Computed values

(100)-oriented ordered Ga<sub>0.2</sub>Al<sub>0.8</sub>As<sub>0.6</sub>Sb<sub>0.4</sub> surface [I-4m2], 6.2 Å thick layer by HSE => surface energy σ 0.72 J m⁻²
RuPtNiAl3 [P4mm], (110) surface, 4.3 Å film by r²SCAN => surface energy σ 1.89 J m⁻²
(110)-oriented Co<sub>3</sub>Pt<sub>5</sub> surface [P4/mmm], 5.7 Å thick layer by HSEsol (remark: doubtful: it includes the strain energy of another functional's geometry) => surface energy σ 2.32 J m⁻²
(010)-oriented MgMnBi<sub>2</sub>S<sub>4</sub>Cl<sub>2</sub> surface [C2/m], 3.8 Å thick layer by PET-OMat-S (machine-learned potential) (remark: not the ground state) => surface energy σ 0.21 J m⁻²
NiAl5 [P-3m1], (11-20) surface, 4.2 Å film by GGA-PBEsol => surface energy σ 1.35 J m⁻²
(10-10)-oriented AuZn<sub>5</sub> surface [P-62m], 12.4 Å thick layer by PET-OMat-S (machine-learned potential) => surface energy σ 0.75 J m⁻²
(100)-oriented trinickel boride surface [I-4], 8.3 Å thick layer by SevenNet-0 (machine-learned potential) => surface energy σ 1.98 J m⁻²
Ru3Ir2Ni [P3m1], (11-20) surface, 4.0 Å film by r²SCAN => surface energy σ 3.14 J m⁻²
(101)-oriented Ti<sub>4</sub>CoGe<sub>3</sub> surface [I4/mcm], 4.4 Å thick layer by GGA-PBEsol => surface energy σ 1.87 J m⁻²
InBi [P4/nmm], (100) surface, 7.3 Å film by LDA (remark: doubtful: it includes the strain energy of another functional's geometry) => surface energy σ 0.55 J m⁻²
(100)-oriented Sc<sub>3</sub>SeS<sub>2</sub> surface [Immm], 5.5 Å thick layer by r²SCAN+SOC (remark: doubtful: it includes the strain energy of another functional's geometry) => surface energy σ 1.02 J m⁻²
(110)-oriented Rb<sub>3</sub>CrH<sub>6</sub> surface [Fm-3m], 6.2 Å thick layer by HSE => surface energy σ 0.27 J m⁻²
(110)-oriented W<sub>2</sub>Pt<sub>3</sub>Pd surface [Pmm2], 6.8 Å thick layer by mBEEF (remark: doubtful: it includes the strain energy of another functional's geometry) => surface energy σ 2.13 J m⁻²
(110)-oriented Zr<sub>2</sub>TiCu surface [P4/mmm], 8.7 Å thick layer by r²SCAN => surface energy σ 1.73 J m⁻²
(10-10)-oriented La<sub>3</sub>AgAl<sub>3</sub>Ge<sub>2</sub> surface [P-62m], 18.9 Å thick layer by r²SCAN => surface energy σ 0.92 J m⁻²
Bi2AsS [R-3m], (11-20) surface, 8.0 Å film by HSE (remark: doubtful: it includes the strain energy of another functional's geometry) => surface energy σ 0.22 J m⁻²